ZnTe (F-43m), interstitial Cr | HSE06 | nearest-neighbour Cr–Zn distance, charge state +2: 2.83 Å | nearest-neighbour Cr–Zn distance, charge state +1: 2.76 Å
InGaZnO4 (P2/m), Sn on In's site next to Zn on Ga's site, Ga and Zn ordered in rows, charge +1, spin 1/2, on the In site with 6 O at a mean 2.19 Å, about Cs symmetry, nucleus: O with 1 Zn at 2.00 Å and 3 In at 2.16 to 2.17 Å, 2.89 Å from the atom with the most spin, mean of 2 alike | PBEsol on HSE06 geometries (remark: not a gapped ground state in this method; the sign means little, as η is near 1) | electric quadrupole interaction constant eQV_zz/h of O-17: 0.56 MHz
aqueous reaction HF + C3H12O2Si3 (SMILES O[Si]1(O)C[SiH2]C[SiH2]C1) → SiF(OH)2(CH2SiH2CH2SiH2CH3), 1 molar in pure water, molecules treated as undissociated, explicit solvent omitted | ωB97M-V/SMD//B3LYP-D4 (remark: checked against only a few measurements; the continuum hydrates HF too weakly) | Δ_rG(25 °C): -109.2 kJ mol⁻¹ | reaction electronic energy: -145.7 kJ mol⁻¹
Mo interstitial in a-TaN, seeded in the largest open-volume sites and relaxed, site-averaged | PBEsol on r2SCAN geometries (remark: not checked against measurements; a learned potential made the glass; the glass settled further at some sites) | E_sol (ref. bulk Mo): 0.51 eV
(21-31) twin boundary in hcp Ru with N solute, optimal segregation site, A = 0.93 nm² per solute atom | r2SCAN | solute-to-nearest-Ru distance for the N solute: 1.94 Å | Bader partial charge of the N impurity atom: -1.00 e | Voronoi volume of the N solute: 10.2 Å^3
hydroxylated monoclinic HfO2(-111), with 2.3 terminal OH and 2.3 bridging OH per nm², C atom (in C9H17HfN2O3; bonded to H, 2 C and Hf; C-C 1.42 to 1.52 Å, C-Hf 2.43 Å; one of 2 alike) of the adsorbed product of the step O-Hf(C5H5)(NMe2)2* + O3 → O-Hf(NMe2)2(C5H5O3)* (earlier: HfCp(NMe2)3 binds at O-H and loses NMe2 as HNMe2), coverage 0.76 per nm² | r2SCAN ΔSCF on r2SCAN+rVV10 geometries (remark: not checked against measurements; the product may have lower forms) | C 1s binding energy shift relative to C bonded to H, 2 C and Hf in gas-phase HfCp(NMe2)3: -1.13 eV | initial-state part of the C 1s shift (relative to C bonded to H, 2 C and Hf in gaseous HfCp(NMe2)3): -0.08 eV | final-state (screening) part of the C 1s shift (relative to C bonded to H, 2 C and Hf in gaseous HfCp(NMe2)3): -1.05 eV
the aqueous reaction H2O2 + Si(SiH3)(OSiH3)3 → H2O + Si(OSiH3)4, undissociated molecules at 1 mol/L in pure water, no explicit solvent | r2SCAN-D4/SMD//B3LYP-D4 (remark: checked against only a few measurements) | Δ_rG(25 °C): -536.3 kJ mol⁻¹
the reaction Ti(CH3CH(CH3)O)3(NH3)* → Ti(CH3CH(CH3)OH)(CH3CH(CH3)O)2(NH2)* on N/Ti-terminated TiN(100) | harmonic transition-state theory on RPBE//rev-vdW-DF2 | log₁₀ of the forward rate constant k_f (s⁻¹) at 200 °C: 4.7 | log₁₀ of the forward rate constant k_f (s⁻¹) at 300 °C: 6.1 | log₁₀ of the forward rate constant k_f (s⁻¹) at 400 °C: 7.1 | log10(k_rev/s⁻¹) at 300 °C: 9.6
gas-phase dissociative ionization e⁻ + SiH3(NHMe) → SiH3 + NHMe⁺ (rearranged) + 2 e⁻ | r2SCAN-D4//ωB97X-D3(BJ) (remark: not checked against measurements) | minimum energy thermochemically required for the reaction at 0 K: 9.92 eV
amorphous Ga₂O₃, O atom (bonded to 3 Ga; 3.05 Å from the defect) at interstitial H (charge -1; as H on metal; nearest metals Ga at 1.5 Å, Ga at 2.9 Å, Ga at 2.9 Å, Ga at 3.0 Å and Ga at 3.3 Å) | r2SCAN (remark: such values missed their lab check; a learned potential made the glass; usually not the lowest form at this charge) | nuclear quadrupole coupling constant C_Q of ¹⁷O: 5.96 MHz | quadrupolar asymmetry: 0.39
vapor-phase Zn(NiPr₂) splitting into one zinc atom and NiPr₂ | r2SCAN-D4//ωB97X-D3(BJ) (remark: not checked against measurements) | bond cleavage energy at 0 K: 0.56 eV
atomic O on C-precovered Mo(110) (5.3 C/nm²), cell cross-section 1.12 nm^2 | optB88-vdW//rev-vdW-DF2 (remark: the same calculation in rev-vdW-DF2 missed its lab check on clean surfaces; the surface itself rearranges; the layer rearranges into a lower form than its reference) | formation energy relative to H₂O(g) and H₂(g): -2.13 eV | shift in adsorption energy vs. the clean surface (positive if weaker): -0.22 eV
B20 cobalt monosilicide (P2₁3, no. 198), N atom occupying a Si lattice site | PBEsol (remark: not checked against measurements) | Ω_rel: 0.1 Å^3 | solute local moment: 0.0 μB | change in total magnetic moment due to the defect: 0.0 μB | strain derivative of the formation energy under tensile biaxial strain in the (001) plane: -2 meV/% | ∂E_form/∂ε for [100] uniaxial loading with free lateral relaxation, tensile strain positive: -1 meV/%
amorphous In₂O₃, O atom (bonded to 3 In at 2.03 to 2.16 Å), defect-free, melt-quenched sample 4 | r2SCAN (remark: such values missed their lab check; a learned potential made the glass) | nuclear quadrupole coupling constant C_Q of ¹⁷O: 4.81 MHz | quadrupolar asymmetry: 0.82
an O vacancy with added 2 H near the interface of amorphous SiO2 on amorphous InGaZnO4, 1.6 Å into the amorphous SiO2 from interface 1 | HSE06 (remark: one site in one model) | net spin polarization N↑ − N↓ in charge state +1: 1 μB | largest Hirshfeld-projected spin on any one atom, an O atom, charge state +1: 0.52 μB
fluorinated rutile GeO2(110), with 5.6 terminal F and 5.6 bridging F per nm², etch step *GeF2 + HCl(g) → *GeF2-Cl + H (on 1 O) (HCl splitting its H-Cl bond), at a site with one Ge that starts bonded to O at 1.84, O at 1.84, O at 1.86, O at 1.86, F at 1.92 and F at 1.92 Å, 1.07 nm² cell | r2SCAN+rVV10 (remark: sensitive to the slab's thickness; charges from the smooth valence density) | net Bader charge on the atoms originating from the gas at the transition state: 0.26 e